{"compound": "Ga2O3 (amorphous)", "system": "Ga atom (bonded to 5 O; 2.37 Å from the defect) at interstitial H (charge -1; as a hydroxyl; nearest metals Ga at 2.4 Å, Ga at 2.5 Å, Ga at 2.7 Å, Ga at 3.3 Å and Ga at 3.3 Å)", "method": "HSE06 on r2SCAN geometries", "remark": "such values missed their lab check; a learned potential made the glass; metals trap two of the electrons; includes a lasting rearrangement of the glass", "nuclear quadrupole coupling constant C_Q of ⁷¹Ga [MHz]": 29.4}
{"compound": "gallium nitride", "system": "Li–Fe complex (Li_{i}–Fe_{Ga}), charge +1, spin 5/2, about Cs symmetry, nucleus: Ga with 4 N at 1.94 to 1.95 Å, 3.19 Å from the atom with the most spin, mean of 2 alike, the higher in isotropic coupling's size of 2 such", "method": "DD-PBE0 on HSE06 geometries", "CQ(⁶⁹Ga) [MHz]": -2.94, "site spin magnetisation (Voronoi-cell integration) [electrons]": 0.010}
{"compound": "the reaction CH2CHCH* + O* → CHCHCH* + OH* on Ir(100)", "method": "harmonic transition-state theory on r2SCAN+rVV10//rev-vdW-DF2", "remark": "the same calculation in rev-vdW-DF2 missed its lab check on barriers", "log₁₀(k1/s⁻¹), forward step, per site with θ = 1 for each adsorbed reactant, T = 200 °C": 0.7, "log₁₀(k1/s⁻¹), forward step, per site with θ = 1 for each adsorbed reactant, T = 300 °C": 2.9, "log₁₀(k1/s⁻¹), forward step, per site with θ = 1 for each adsorbed reactant, T = 400 °C": 4.5, "log10 of the reverse reaction rate per site in s⁻¹ at unit coverages and 300 °C": -2.3}
{"compound": "otherwise H-passivated Ge(110) surface", "system": "reaction GeH3* → GeH* + H2(g) (elimination from an adsorbed fragment; the group's H leaves with one of its own H atoms) at two bonded surface atoms (Ge-GeH3 and Ge-H), 1.36 nm² surface cell", "method": "transition-state theory on ωB97M-V//r2SCAN+rVV10 with a CCSD(T) cluster correction", "remark": "not checked against measurements; a higher saddle may lie on the way; a lower path may exist; the surface rearranged as it relaxed", "log10 k (k in s⁻¹) at 300 °C": -2.8, "log10 k (k in s⁻¹) at 400 °C": -0.4, "log10 k (k in s⁻¹) at 500 °C": 1.4}
{"compound": "α-cristobalite SiO2(101) surface with 4.9 single silanols/nm²", "system": "etch step (*O)SiF(CH3)2 + HF(g) + NH3(g) → *OH + NH3(g) + SiF2(CH3)2(g) (HF breaking the last Si-O back bond, with NH3 as the proton's relay), 1.63 nm² surface cell", "method": "HSE06-D3(BJ)//r2SCAN+rVV10 with a CCSD(T) cluster correction", "remark": "not checked against measurements; a proton is already shared or passed in the adsorbed state", "E_coads (both molecules before reaction, negative when bound) [eV]": -1.61}
{"compound": "tungsten", "space_group": "No. 229", "system": "ordered alloy with Au substituting for 1 of 16 W atoms, uncharged W15Au ordered cell, symmetry Pm-3m, pulled along [100] under uniaxial stress", "method": "r²SCAN", "energy relative to the unstrained structure at 1% tensile strain [meV atom⁻¹]": 1.7, "energy relative to the unstrained structure at 2.5% tensile strain [meV atom⁻¹]": 10.3, "energy relative to the unstrained structure at 5% tensile strain [meV atom⁻¹]": 38.2, "energy relative to the unstrained structure at 7.5% tensile strain [meV atom⁻¹]": 78.7, "energy relative to the unstrained structure at 10% tensile strain [meV atom⁻¹]": 126.9, "energy relative to the unstrained structure at 12.5% tensile strain [meV atom⁻¹]": 177.1}
{"compound": "a-Ga-Zn-O (cation ratio Ga:Zn = 1:2)", "system": "Zn atom (bonded to 4 O; 1.91 Å from the defect) at an O vacancy (charge 0; the missing O was bonded to 4 Zn; nearest metals Zn at 1.5 Å, Zn at 1.6 Å, Zn at 1.9 Å, Zn at 2.2 Å and Zn at 3.1 Å)", "method": "LAK on r2SCAN geometries", "remark": "such values missed their lab check; a learned potential made the glass", "⁶⁷Zn C_Q [MHz]": 14.8}
{"compound": "iodine-doped ZnSe (F-43m) with a dopant concentration of 3.4×10²⁰ atoms/cm³ (1.56% of the selenium replaced)", "system": "periodic dopants in the neutral charge state, lattice vectors of the r2SCAN-relaxed undoped host, spin-orbit effects omitted", "method": "r²SCAN", "remark": "not checked against measurements", "zone-folding-corrected Fermi velocity ratio vF(doped)/vF(undoped band)": 0.99, "spectral weight of the unfolded band at the Fermi surface [%]": 99, "I-projected weight of the band at EF [%]": 0.7, "contribution of the replaced host atom to the band at the Fermi surface before doping [%]": 0.9}
{"compound": "β-Ga2O3 (C2/m) with As on 1.67% of the Ga sites (6.3×10²⁰ cm⁻³)", "system": "periodic array of neutral dopants, site beside 6 O, at the undoped r2SCAN lattice, site symmetry m, no spin-orbit coupling", "method": "LAK on r2SCAN geometries", "remark": "not checked against measurements; another form is close in energy, and other methods may prefer it", "change in VBM energy due to doping, with the host atom cores as reference [eV]": -0.017, "unfolded weight at the valence band edge Ev [%]": 97, "arsenic character of the valence band edge [%]": 0.0, "CBM energy of the doped crystal relative to the pristine CBM, after alignment at the host cores [eV]": 0.165, "CBM spectral weight [%]": 87, "As contribution to the conduction band minimum [%]": 2.6}
{"compound": "zincblende zinc sulfide", "space_group": "No. 216", "system": "Sb atom occupying a Zn lattice site (Sb_{Zn})", "method": "DD-RSH-CAM", "remark": "a further charge may be stable", "most positive stable charge state [e]": 3}
{"compound": "tetragonal SrTiO3", "space_group": "I4/mcm", "system": "Tc on Ti's site, charge 0, spin 3/2, about C1 symmetry, nucleus: O with 1 Ti at 1.96 Å, 1 Tc at 1.97 Å and 3 Sr at 2.73 to 2.78 Å, 1.97 Å from the atom with the most spin, mean of 2 alike", "method": "DD-PBE0 on HSE06 geometries", "remark": "some of the distortion may be the host's own", "isotropic hyperfine interaction with the oxygen-17 nucleus [MHz]": -0.09, "axial component of the ¹⁷O hyperfine tensor, (A∥ − A_iso)/2 [MHz]": 2.73, "oxygen-17 quadrupole coupling constant (QCC) [MHz]": -2.82, "site spin magnetisation (Voronoi-cell integration) [electrons]": 0.107}
{"compound": "a-In-Ga-O (cation ratio In:Ga = 1:5)", "system": "O atom (bonded to 3 Ga; 2.53 Å from the defect) at an O vacancy holding one H (charge -1; as H on metal; the missing O was bonded to 3 Ga; nearest metals Ga at 1.4 Å, Ga at 1.9 Å, Ga at 2.0 Å, Ga at 3.2 Å and Ga at 3.5 Å)", "method": "r²SCAN", "remark": "such values missed their lab check; a learned potential made the glass; metals trap two of the electrons, and in HSE06 such forms are almost never as stable as charge +1", "C_Q(¹⁷O) [MHz]": 3.54, "EFG asymmetry parameter η": 0.76}
{"compound": "α-Al2O3", "space_group": "R-3c", "system": "C on O's site next to Si on Al's site, charge +1, spin 1, about C1 symmetry, nucleus: Si with 5 O at 1.78 to 1.92 Å and 1 C at 1.83 Å, part of the defect, 1.83 Å from the atom with the most spin", "method": "HSE06", "remark": "the isotropic part lacks core polarization", "isotropic hyperfine interaction with the ²⁹Si nucleus [MHz]": 35.3, "anisotropic part b of the silicon-29 hyperfine interaction (where A∥ = a + 2b) [MHz]": -0.61}
{"compound": "wurtzite CdS, space group P6₃mc (No. 186), doped with In at 1.39% of the Cd sites (2.8×10^20 cm^-3)", "system": "neutral dopants in a periodic supercell, lattice constants fixed at the undoped r2SCAN+rVV10 values, without SOC", "method": "LAK on r2SCAN geometries", "remark": "not checked against measurements", "change in VBM energy due to doping, with the host atom cores as reference [eV]": -0.021, "unfolded weight at the valence band edge Ev [%]": 99, "indium character of the valence band edge [%]": 0.0, "CBM energy of the doped crystal relative to the pristine CBM, after alignment at the host cores [eV]": -0.055, "CBM spectral weight [%]": 98, "In contribution to the conduction band minimum [%]": 3.2}
{"compound": "monoclinic zirconia", "system": "As atom occupying an O lattice site (As_{O}), 3-coordinate O site, mean O–Zr bond length 2.09 Å, spin-only moments 1 μB (charge +2) and 0 μB (charge +1)", "method": "DD-r2SCAN", "remark": "it has rearranged away from the named sites; one charge is never the lowest (negative U)", "mass-weighted structural difference ΔQ = (Σ mi ΔR_i²)^½ between charge states +2 and +1 [amu^½ Å]": 4.28, "peak atomic displacement for the +2/+1 charge-state pair [Å]": 0.36}
{"compound": "amorphous In-Ga oxide (In:Ga = 2:1)", "system": "In atom (bonded to 6 O and 1 H; to 6 O without the defect; 2.13 Å from the defect) at interstitial H (charge -1; as H on metal; nearest metals In at 1.8 Å, In at 2.0 Å, In at 2.1 Å, Ga at 3.2 Å and In at 3.5 Å)", "method": "LAK on r2SCAN geometries", "remark": "such values missed their lab check, which had only other elements; a learned potential made the glass; usually not the lowest form at this charge", "¹¹⁵In quadrupolar coupling constant C_Q [MHz]": -221}
{"compound": "(11-20) face of 4H-SiC, initially bare, after uptake of 29.8 O per square nanometre", "system": "1.07 nm² surface cell", "method": "r2SCAN+rVV10", "remark": "a rebuilt layer, which a real surface needn't reach", "number of back bonds broken in the simulation cell": 38}
{"compound": "beryllium- and hafnium-codoped wurtzite GaN, with 12.5% and 12.5% of cation sites occupied, respectively", "system": "zero stress, single Ga36Be6Hf6N48 SQS, lowest-energy unconstrained switching path found, 48 f.u. reversed", "method": "GGA-PBEsol", "remark": "not checked against measurements", "polarization switching barrier [meV per formula unit]": 85.0}
{"compound": "amorphous In-Ga-Zn oxide (In:Ga:Zn = 1:1:2)", "system": "O atom (bonded to 1 In and 2 Zn at 1.87 to 2.09 Å), defect-free, quenched sample 8", "method": "r²SCAN", "remark": "such values missed their lab check; a learned potential made the glass", "C_Q(¹⁷O) [MHz]": 4.97, "EFG asymmetry parameter η": 0.38}
{"compound": "gas-phase reaction MoCp2 + SiH(OSiH3)3 → MoH(Si(OSiH3)3)Cp2", "system": "second reactant: a molecular model of a hydride; surface modeled: silica", "method": "ωB97X-D3(BJ)", "entropy change of the reaction at 298 K and 1 bar [J/(mol K)]": -219.2, "ZPE contribution to the enthalpy of reaction [kJ mol⁻¹]": 12.7}
{"compound": "amorphous phase of In-Ga-Zn-O with 1:3:6 cation stoichiometry", "system": "O atom (bonded to 1 In, 1 Ga and 2 Zn; to 1 Ga and 2 Zn without the defect; 3.55 Å from the defect) at interstitial H (charge -1; as a hydroxyl; nearest metals Zn at 2.5 Å, Ga at 2.5 Å, Zn at 2.5 Å, Ga at 2.7 Å and Zn at 3.0 Å)", "method": "r²SCAN", "remark": "such values missed their lab check; a learned potential made the glass; metals trap two of the electrons, and in HSE06 such forms are almost never as stable as charge +1; includes a lasting rearrangement of the glass", "C_Q(¹⁷O) [MHz]": -2.38, "EFG asymmetry parameter η": 0.81}
{"compound": "amorphous phase of In-Ga-Zn-O with 2:1:2 cation stoichiometry", "system": "In atom (with a share of the trapped electrons; neighbours O at 2.17, 2.21, 2.28, 2.29 and 2.33 Å; nearest metal In at 2.84 Å; 3.04 Å from the defect) at interstitial H (charge -1; as a hydroxyl; nearest metals Zn at 2.5 Å, In at 2.7 Å, In at 2.8 Å, In at 3.0 Å and Zn at 3.1 Å)", "method": "r²SCAN", "remark": "a learned potential made the glass; metals trap two of the electrons, and in HSE06 such forms are almost never as stable as charge +1; includes a lasting rearrangement of the glass", "s-electron gain inside the atomic sphere vs. the same atom with no defect": 0.06}
{"compound": "amorphous phase of In-Ga-Zn-O with 1:3:2 cation stoichiometry", "system": "O atom (bonded to 2 Ga and 1 Zn at 1.83 to 1.96 Å), defect-free quenched configuration #8", "method": "r²SCAN", "remark": "such values missed their lab check; a learned potential made the glass", "C_Q(¹⁷O) [MHz]": 5.94, "EFG asymmetry parameter η": 0.40}
{"compound": "two-dimensional HfOI2 monolayer with the NbOI2-type lattice", "system": "energy-minimized from a polar starting model", "method": "PBEsol with spin-orbit coupling", "remark": "not checked against measurements; it has no polar well", "zone-center VBM energy with the top-side vacuum level set to zero [eV]": -5.537, "conduction band minimum at Γ relative to the top vacuum level [eV]": -4.464}
{"compound": "gaseous Rh(OOH)F5", "method": "PBE0-D3(BJ)//ωB97X-D3(BJ)", "remark": "spin-contaminated; a ground state's spin is unsure; a species has a lower, rearranged form", "energy of the quartet relative to the doublet [kJ/mol]": 1.0}
{"compound": "cubic copper", "space_group": "No. 225", "system": "Mn_Cu–Si_Cu defect pair, 108-site supercell, pair separation 3.59 Å, lattice-site separation 3.57 Å, 4 common host neighbors", "method": "r²SCAN", "remark": "this method missed its lab check on indium's pairs in Cu and Ag", "binding energy (positive for attraction) [eV]": -0.006}
{"compound": "thermal ALD of IrAl on Al/Ir-terminated IrAl(110) from Ir(acac)3, then AlH3(N(CH3)3)", "system": "doses: 10 Pa for 2 s then 100 Pa for 10 s, with 5 s purges, acac: acetylacetonate", "method": "a mean-field microkinetic model on optB88-vdW//rev-vdW-DF2 (worse than guessing on published processes)", "remark": "this model missed its lab check; the model has no sink for the precursor's carbon, so any that stays limits growth; the cycles deposit an excess of the co-reactant's metal, with solid AlN favoured; the co-reactant alone keeps depositing its own metal", "net areal density of Al atoms added per cycle at 300 °C [atoms/nm²]": 460000, "net areal density of Ir atoms added per cycle at 300 °C [atoms/nm²]": 0.00}
{"compound": "surface reaction Al(CH3CH(CH2)CH3)3Cl(ads) + RuCl(CO)3(ads) → Al(CH3CH(CH2)CH3)2Cl(ads) + Ru(CH3CH(CH2)CH3)Cl(CO)3(ads) on RuAl(110) with Al/Ru termination", "method": "harmonic transition-state theory on optB88-vdW//rev-vdW-DF2", "remark": "the same calculation in rev-vdW-DF2 missed its lab check on barriers; a ligand is bound by another atom than usual; a much lower path may exist", "log10 of the reverse reaction rate per site in s⁻¹ at unit coverages and 300 °C": -9.9}
{"compound": "Be-substituted BAs (F-43m, B-site dopant fraction 6.25%, dopant concentration 2.3×10²¹ cm⁻³)", "system": "periodic dopants in the neutral charge state, lattice vectors of the r2SCAN-relaxed undoped host, spin-orbit effects omitted", "method": "LAK on r2SCAN geometries", "remark": "not checked against measurements", "change in VBM energy due to doping, with the host atom cores as reference [eV]": 0.238, "unfolded weight at the valence band edge Ev [%]": 95, "beryllium character of the valence band edge [%]": 4.2, "CBM energy of the doped crystal relative to the pristine CBM, after alignment at the host cores [eV]": 0.159, "CBM spectral weight [%]": 98, "Be contribution to the conduction band minimum [%]": 1.7}
{"compound": "Mo(110) (clean)", "system": "band of the umbrella of CH3 bonded to Al (one mode per cell) at the reacting site after the step AlMe3 → AlMe2* + Me*, cell area 1.1 nm²", "method": "r2SCAN+rVV10", "remark": "not checked against measurements; the product may have lower forms", "infrared band strength per cell for out-of-plane polarisation [km/mol]": 3.6}
{"compound": "a-In-Ga-O (cation ratio In:Ga = 1:1)", "system": "O atom (bonded to 2 In and 1 Ga at 1.88 to 2.18 Å), defect-free quenched configuration #6", "method": "HSE06 on r2SCAN geometries", "remark": "such values missed their lab check; a learned potential made the glass", "C_Q(¹⁷O) [MHz]": 2.82}
{"compound": "Ta2O5 (amorphous, 4.7 surface OH per nm²)", "system": "C atom (in C3H7AlO; bonded to 3 H and C; 1.6 Å above the adsorbate-free surface's top heavy atom) of the adsorbed product of the step O-H* + O-AlMe(OiPr)* → (O)2Al(OiPr)* + CH4 (earlier: AlMe2(OiPr) monomer binds at O-H and loses Me as CH4), surface coverage 0.79 nm⁻²", "method": "HSE06 ΔSCF on r2SCAN+rVV10 geometries", "remark": "not checked against measurements; one small patch, and a learned potential made the glass; the surface is metastable, as it has a lower form; the product may have lower forms", "C 1s XPS chemical shift vs. C bonded to 3 H and one C in gaseous Me2Al(OiPr) [eV]": -0.52}